Simulation summary

Crystal & Case & Theory & Transition-state shift in the cell's outward dipole moment, referenced to the surface before the step [e Å] & Hirshfeld partial charge on the reacting germanium in the transition state [e] & Hirshfeld partial charge on the reacting fluorine in the transition state [e] & Hirshfeld partial charge on the reacting carbon in the transition state [e] & Change in outward dipole moment per cell after the reaction step and removal of any gaseous product, relative to the surface before the step [e Å] \\
\hline
H-terminated Ge(110) (one H per surface Ge atom) & etch step (*Ge)(*GeH)2Ge• + C2F6(g) → (*Ge)(*GeH)2GeF + CF3(CF2)(g) (the dangling bond taking F from C2F6), 1.36 nm² cell & r2SCAN+rVV10 & -0.04 & 0.10 & -0.19 & 0.21 & -0.14 \\